DFT results

At the PBEsol on rescaled r2SCAN geometries level, a freestanding 0.35-nm-thick (111)-oriented thin film of Al2Au (Fm-3m) (3 atomic planes, Al termination top and bottom, bulk-truncated d12(Al–Au) = 0.87 Å, 300 K, I ∥ [10-1]) (remark: not checked against measurements) shows a ballistic Landauer conductance per unit width at μ − EF = -0.2 eV of 4.66 G₀/nm, a ballistic Landauer conductance per unit width at μ − EF = -0.1 eV of 4.66 G₀/nm, a ballistic Landauer conductance per unit width at μ − EF = +0.1 eV of 4.53 G₀/nm and a ballistic Landauer conductance per unit width at μ − EF = +0.2 eV of 4.03 G₀/nm.
At the RPBE on rescaled r2SCAN geometries level, a freestanding 0.88-nm-thick (110)-oriented thin film of Al3Os2 (I4/mmm) (conduction along [1-10] at 300 K, 4 atomic planes thick) (remark: not checked against measurements) shows a width-normalised Sharvin conductance GSh/W of 8.01 G₀/nm, a ballistic conductance per unit area of 0.698 ×10¹⁵ S/m², a specific ballistic conductance (G/A) divided by its bulk value of 1.25 and a conductivity relative to bulk at the same constant relaxation time of 0.685.